Computed values

Within DFT (PBEsol), Pt₇Ni₂ (space group P3̄1m, #162) (no spin) is found to have a density of states within about 0.4 eV of the Fermi energy of 1.735 states/eV per atom and an E − E(FM start) of 51.00 meV per Ni atom.

TiMo₂TaO₈ (space group P6̄m2, #187) was studied in hybrid DFT (HSE06), where its density of states within about 0.4 eV of the Fermi energy equals 0.162 states/eV per atom, its spin polarization P close to the Fermi level equals -27.29 % and its highest spin magnetic moment among all atomic sites equals 0.525 μ_B.

Within MS-B86bl, Ag₅PdAl₉ (space group R3, #146) (+3.6% biaxial strain in the (10-10) plane) is found to have a density of states within about 0.4 eV of the Fermi energy of 0.296 states/eV per atom.

Au₈Zn₂Al (space group C2/m, #12) (-1% biaxial strain in the (100) plane) was studied in hybrid DFT (HSE06), where its density of states within about 0.4 eV of the Fermi energy equals 0.237 states/eV per atom.

SrPtPb (space group P2₁3, #198) (+1.5% biaxial strain in the (001) plane) was studied in TASK, where its density of states within about 0.4 eV of the Fermi energy equals 0.414 states/eV per atom.

Within HSE12s, FeCoPd₄Cu₁₀ (space group C2/m, #12) (on the lattice of FeCoPd4Ni10) is found to have a density of states within about 0.4 eV of the Fermi energy of 0.233 states/eV per atom, a spin polarization P close to the Fermi level of -13.70 % and a highest spin magnetic moment among all atomic sites of 3.547 μ_B.

Sc5Ge3 (space group P63/mcm) (+0.8% uniaxial strain along [1-100]) was studied in DFT (r2SCAN), where its density of states within about 0.4 eV of the Fermi energy equals 0.584 states/eV per atom, its strain energy per atom equals 0.771 meV per atom and its σ_uniaxial (tensile > 0) equals 1.516 GPa.

Y6Al3O2 (space group I4/mmm) (on the lattice of Y6In3O2) was studied in DFT (r2SCAN), where its density of states within about 0.4 eV of the Fermi energy equals 0.526 states/eV per atom, its G_VRH equals 31.97 GPa, its E_VRH equals 80.64 GPa, its elastic modulus C11 equals 99.77 GPa, its elastic modulus C12 equals 49.21 GPa and its elastic modulus C13 equals 32.76 GPa.

Within DFT (PBEsol), Rh₂Pt₄In₇Sn (space group Pm, #6) (+1.6% uniaxial strain along [100]) is found to have a density of states within about 0.4 eV of the Fermi energy of 0.505 states/eV per atom, a strain energy per atom of 0.354 meV per atom and a σ_uniaxial (tensile > 0) of 0.401 GPa.

LaRuMnSi2 (space group I-4m2) was studied in DFT (PBEsol), where its density of states within about 0.4 eV of the Fermi energy equals 0.619 states/eV per atom, its spin polarization P close to the Fermi level equals -20.18 % and its highest spin magnetic moment among all atomic sites equals 2.481 μ_B.

Cr2MoZn12 (space group I4/m) was studied in MVS, where its density of states within about 0.4 eV of the Fermi energy equals 0.393 states/eV per atom, its spin polarization P close to the Fermi level equals -10.76 % and its highest spin magnetic moment among all atomic sites equals 3.752 μ_B.

TaSn₃SSe₇ (space group P3m1, #156) (-0.5% biaxial strain in the (0001) plane) was studied in BEEF-vdW, where its density of states within about 0.4 eV of the Fermi energy equals 0.241 states/eV per atom, its strain energy per atom equals 0.484 meV per atom and its average in-plane stress (tensile positive) equals -0.577 GPa.

Ca₂CoPt₃ (space group C2/m, #12) was studied in DFT (r2SCAN), where its density of states within about 0.4 eV of the Fermi energy equals 0.529 states/eV per atom, its G_VRH equals 56.66 GPa, its E_VRH equals 148.0 GPa, its highest spin magnetic moment among all atomic sites equals 1.954 μ_B, its ν_VRH equals 0.306 and its polycrystalline longitudinal sound velocity equals 4.265 km/s.

Within hybrid DFT (HSE06), Ir₆GaAl₅ (space group Cmmm, #65) is found to have a density of states within about 0.4 eV of the Fermi energy of 0.212 states/eV per atom.

RaIrPtO₆ (space group P3̄1m, #162) was studied in DFT (PBEsol), where its density of states within about 0.4 eV of the Fermi energy equals 0.611 states/eV per atom and its ΔE relative to the P312 configuration equals -1.520 meV per atom.

Within DFT (PBEsol), Co4CuSe8 (space group F-43m) (-0.5% biaxial strain in the (111) plane) is found to have a density of states within about 0.4 eV of the Fermi energy of 0.536 states/eV per atom, a strain energy per atom of 0.172 meV per atom and an average in-plane stress (tensile positive) of -0.336 GPa.

Nb₄O₅ (space group P4₂/nmc, #137) (-0.8% biaxial strain in the (110) plane) was studied in DFT (PBEsol), where its density of states within about 0.4 eV of the Fermi energy equals 0.298 states/eV per atom, its strain energy per atom equals 2.262 meV per atom and its average in-plane stress (tensile positive) equals -3.662 GPa.

Within DFT (PBEsol), Hf₂CoNiSi₂Ge₂ (space group P1, #1) (P1 order with 50% unlike pairs) is found to have a density of states within about 0.4 eV of the Fermi energy of 0.382 states/eV per atom and a total energy with respect to the Pm configuration with 75% unlike-atom pairs of 1.160 meV per atom.

Within rev-vdW-DF2, Ta₄MoSSe₉ (space group R3m, #160) (-1.2% biaxial strain in the (0001) plane) is found to have a density of states within about 0.4 eV of the Fermi energy of 0.526 states/eV per atom.

Ti₂Nb₄Ni₉ (space group C2/m, #12) was studied in DFT (PBEsol), where its density of states within about 0.4 eV of the Fermi energy equals 0.964 states/eV per atom, its G_VRH equals 55.98 GPa, its E_VRH equals 153.6 GPa, its ΔE relative to the Cm configuration equals 2.915 meV per atom, its ν_VRH equals 0.371 and its polycrystalline longitudinal sound velocity equals 5.665 km/s.

Li₂MnZrSe₄ (space group P2/m, #10) (spins alternating (001) planes) was studied in SOGGA, where its density of states within about 0.4 eV of the Fermi energy equals 0.215 states/eV per atom and its highest spin magnetic moment among all atomic sites equals 4.232 μ_B.

LaNi₃PtAl₆ (space group Amm2, #38) (on the lattice of LaNi3PtGa6) was studied in r²SCAN-L, where its density of states within about 0.4 eV of the Fermi energy equals 0.427 states/eV per atom.

Within hybrid DFT (HSE06), Ta8Ni3Pt (space group I4/m) is found to have a density of states within about 0.4 eV of the Fermi energy of 0.634 states/eV per atom.

Hf₃V₄N₇ (space group C2/m, #12) was studied in r²SCAN+SOC, where its density of states within about 0.4 eV of the Fermi energy equals 0.289 states/eV per atom.